DFT results

Within harmonic transition-state theory on r2SCAN+rVV10//rev-vdW-DF2, the dissociation of adsorbed Al(CH3CH(CH2)CH3)2(Cp) into adsorbed Al(CH3CH(CH2)CH3)2 and adsorbed Cp on Al/Sc-terminated Al3Sc(111) (remark: the same calculation in rev-vdW-DF2 missed its lab check on barriers) is found to have a log10 of the forward rate constant in s⁻¹ (200 °C) of 12.3, a log10 of the forward rate constant in s⁻¹ (300 °C) of 12.5, a log10 of the forward rate constant in s⁻¹ (400 °C) of 12.5, a log10 of the backward rate constant in s⁻¹ (300 °C, per site at unit coverages) of 1.7 and a log10 of the reaction probability per collision from the gas (300 °C) of 0.0. the aqueous oxidation of the Si-H bond of Si(SiH3)(NH2)(OH)-H (a cluster model of silicon with nitrogen) by peracetic acid (1 M etchant, +3 explicit H2O, multi-step oxidation) was studied in ωB97M-V/SMD//B3LYP-D4 (remark: this method missed its lab check; probably overstates the barrier, as another protonated group would leave first), where its Gibbs energy barrier at 25 °C (largest rise from the reactants or any minimum reached first) equals 56.3 kJ/mol, its log10 of the Eyring rate per bond in s⁻¹ (25 °C, 1 mol/L of etchant) equals 2.9 and its log10 of the second-order Eyring rate constant per bond in L mol⁻¹ s⁻¹ (25 °C, dilute limit) equals 4.6. Within r²SCAN, β-Ga2O3:Cl (C2/m) with [Cl] = 3.2×10²¹ cm⁻³ (5.56% of the O sites) (periodic array of neutral dopants, site beside 3 Ga (1 of them tetrahedral), at the undoped r2SCAN lattice, no spin-orbit coupling) (remark: the same calculation in HSE06 missed its lab check) is found to have a Fermi level above the valence band edge of 4.744 eV, a rise of the absorption edge of 1.794 eV, an optical effective mass of the electrons of 0.633 m_e and a unscreened plasma energy of 2.63 eV. Within B2GP-PLYP-D3(BJ)//ωB97X-D3(BJ), gaseous SiF2 (name: silicon difluoride) (remark: not checked against measurements) is found to have a vertical electron affinity of 0.13 eV and an anion vertical detachment energy of 0.44 eV.